DFT results

At the PBEsol ΔSCF on r²SCAN+rVV10 geometries level, a surface Ti atom (bonded to 5 N, and to N of the adsorbate; level with the adsorbate-free surface's top heavy atom; one of 2 alike) beside intact adsorbed benzotriazole on bare (100) face of TiN (coverage 0.86 per nm²) (remark: its lab check passed, but had no case like this; its calibration, in a metal, may not carry over) shows a core-level Ti 2p3/2 binding energy (from the Fermi level, calibrated to one measured line) of 454.84 eV. At the PBEsol ΔSCF on r²SCAN+rVV10 geometries level, a surface Ti atom (bonded to 8 Si, and to 2 F and W of the adsorbate; 0.2 Å above the adsorbate-free surface's top heavy atom) beside intact adsorbed WF6 on bare, unpassivated (001) surface of the C54 polymorph of TiSi2 (coverage 0.64 per nm²) (remark: its lab check passed, but had no case like this; the thin slab distorts; the surface is metastable, as it has a lower form; its calibration, in a metal, may not carry over; at best metastable, as a reacted form is lower) shows a core-level Ti 2p3/2 binding energy (from the Fermi level, calibrated to one measured line) of 454.34 eV.